Computed values

Ge2SSe2Sn [C2], C2 site ordering, fraction of unlike pairs = 50% by HSE06 hybrid DFT → theoretical band gap 0.36 eV
Ga4SSe3 [P6_3mc], ε_[1-100] = +1.2%, uniaxial by r2SCAN+D3(BJ) → hole mass (harmonic mean over directions) 0.351 m_e, energy relative to the unstrained cell 0.972 meV/atom, uniaxial stress, positive in tension 1.183 GPa
C10H8I2N2Pt [C2/c] by TM (remark: doubtful) → mean electron effective mass 2.84 electron masses
As2GeO7 [P6_3/m] by DFT (PBEsol) → volume 13.8 Å³ per atom
Ge2HgMgP4 [I-4] by DFT (PBEsol) → onset of strong absorption (10 per μm) 1.785 eV, reflectance at 589 nm 45.23 %, refractive index at 589 nm 4.541, extinction coefficient at 589 nm 1.568, refractive index at 193 nm 1.441, extinction coefficient at 193 nm 2.385
Fe6B3N2 [R-3m], at 6 GPa by r2SCAN meta-GGA → net magnetic moment 1.26 μB per atom
Ti8Ni [I4/mmm] by HSE06 hybrid DFT → theoretical band gap 0.00 eV
MgSe2 [P-3m1] by r2SCAN meta-GGA → mean Fermi velocity 4.284 10⁵ m/s
KRhGeS4 [Imma], on the lattice of AgRhGeS4 by HSE06 hybrid DFT → theoretical band gap 2.31 eV
Cu3W [Immm] by r2SCAN meta-GGA → density of states within about 0.4 eV of the Fermi level 0.564 states/eV per atom, shear modulus (Hill average) 45.40 GPa, Young's modulus (Hill average) 127.2 GPa, Poisson's ratio (Hill average) 0.401, longitudinal speed of sound in a polycrystal 4.707 km/s, transverse speed of sound in a polycrystal 1.915 km/s
MoTa2W9 [P-3m1], under biaxial strain of +1.6% in the (11-20) plane, other dimensions fixed by r2SCAN meta-GGA → mean distance to the nearest neighbour 2.768 Å, shortest distance from Mo to its first shell of neighbours 2.764 Å, longest distance from Mo to its first shell of neighbours 2.794 Å
ScFeBC [P4/nmm] by DFT (PBEsol) → formation energy -0.46 eV per atom